First-principles data

Formula & Space group & Case & Functional & Remark & Result \\
\hline
yttrium borate & Cmcm & positive charge carriers (holes) & HSE06+SOC & - & Seebeck coefficient at 300 K (doping 1e+18 per cm³) 710 μV/K; Seebeck coefficient at 300 K (doping 1e+19 per cm³) 511 μV/K; Seebeck coefficient at 300 K (doping 1e+20 per cm³) 314 μV/K; Seebeck coefficient at 300 K (doping 1e+21 per cm³) 124 μV/K \\
NaAlH4 & I41/a & holes & HSE06+SOC & - & Seebeck coefficient at 300 K (doping 1e+18 per cm³) 755 μV/K; Seebeck coefficient at 300 K (doping 1e+19 per cm³) 557 μV/K; Seebeck coefficient at 300 K (doping 1e+20 per cm³) 359 μV/K; Seebeck coefficient at 300 K (doping 1e+21 per cm³) 168 μV/K \\
InGaO2 & R-3m & positive charge carriers (holes) & r²SCAN+SOC & The undoped crystal's own electrons and holes change the coefficient by 10 μV/K or more up to 10¹⁹ per cm³ at 300 K, up to 10²⁰ at 600 K and up to 10²⁰ at 900 K, and the second set's often at heavier doping and lower temperature too. Those values hang on the overlap, and on giving electrons and holes the same relaxation time. r2SCAN can close a real gap. HSE06 gives these bands a gap of 0.05 eV & Seebeck coefficient at 300 K (doping 1e+18 per cm³) 43 μV/K; Seebeck coefficient at 300 K (doping 1e+19 per cm³) 46 μV/K; Seebeck coefficient at 300 K (doping 1e+20 per cm³) 33 μV/K \\
Rh2O3(II)-type alumina & - & electrons as charge carriers & r²SCAN+SOC & - & Seebeck coefficient at 300 K (doping 1e+18 per cm³) -370 μV/K; Seebeck coefficient at 300 K (doping 1e+19 per cm³) -182 μV/K; Seebeck coefficient at 300 K (doping 1e+20 per cm³) -53 μV/K \\
cubic perovskite barium zirconate & - & electrons as charge carriers & HSE06+SOC & - & Seebeck coefficient at 300 K (doping 1e+18 per cm³) -516 μV/K; Seebeck coefficient at 300 K (doping 1e+19 per cm³) -322 μV/K; Seebeck coefficient at 300 K (doping 1e+20 per cm³) -153 μV/K; Seebeck coefficient at 300 K (doping 1e+21 per cm³) -47 μV/K \\
Ba2TaO3N & Cmcm & electrons as charge carriers & r²SCAN+SOC & - & Seebeck coefficient at 300 K (doping 1e+18 per cm³) -479 μV/K; Seebeck coefficient at 300 K (doping 1e+19 per cm³) -281 μV/K; Seebeck coefficient at 300 K (doping 1e+20 per cm³) -92 μV/K \\
Sr4CaS5 & I4/mmm & electrons as charge carriers & HSE06+SOC & - & Seebeck coefficient at 300 K (doping 1e+18 per cm³) -497 μV/K; Seebeck coefficient at 300 K (doping 1e+19 per cm³) -301 μV/K; Seebeck coefficient at 300 K (doping 1e+20 per cm³) -120 μV/K; Seebeck coefficient at 300 K (doping 1e+21 per cm³) -29 μV/K \\
AgAuGa2Te4 & I-4 & holes & HSE06+SOC & - & Seebeck coefficient at 300 K (doping 1e+18 per cm³) 349 μV/K; Seebeck coefficient at 300 K (doping 1e+19 per cm³) 189 μV/K; Seebeck coefficient at 300 K (doping 1e+20 per cm³) 81 μV/K; Seebeck coefficient at 300 K (doping 1e+21 per cm³) 28 μV/K \\
PuBr3-type neodymium bromide & - & electrons as charge carriers & r²SCAN+SOC & - & Seebeck coefficient at 300 K (doping 1e+18 per cm³) -507 μV/K; Seebeck coefficient at 300 K (doping 1e+19 per cm³) -310 μV/K; Seebeck coefficient at 300 K (doping 1e+20 per cm³) -131 μV/K; Seebeck coefficient at 300 K (doping 1e+21 per cm³) -35 μV/K \\
HfTiS4 & C2/m & electrons as charge carriers & HSE06+SOC & - & Seebeck coefficient at 300 K (doping 1e+18 per cm³) -576 μV/K; Seebeck coefficient at 300 K (doping 1e+19 per cm³) -380 μV/K; Seebeck coefficient at 300 K (doping 1e+20 per cm³) -203 μV/K; Seebeck coefficient at 300 K (doping 1e+21 per cm³) -75 μV/K \\
alpha-bismuth oxide & - & electrons as charge carriers & r²SCAN+SOC & - & Seebeck coefficient at 300 K (doping 1e+18 per cm³) -532 μV/K; Seebeck coefficient at 300 K (doping 1e+19 per cm³) -337 μV/K; Seebeck coefficient at 300 K (doping 1e+20 per cm³) -170 μV/K; Seebeck coefficient at 300 K (doping 1e+21 per cm³) -60 μV/K \\
vacancy-ordered double perovskite cesium hexachloroplatinate & - & positive charge carriers (holes) & HSE06+SOC & The holes are so heavy that they may hop rather than move in bands, which the calculation assumes & Seebeck coefficient at 300 K (doping 1e+18 per cm³) 746 μV/K; Seebeck coefficient at 300 K (doping 1e+19 per cm³) 548 μV/K; Seebeck coefficient at 300 K (doping 1e+20 per cm³) 350 μV/K; Seebeck coefficient at 300 K (doping 1e+21 per cm³) 150 μV/K \\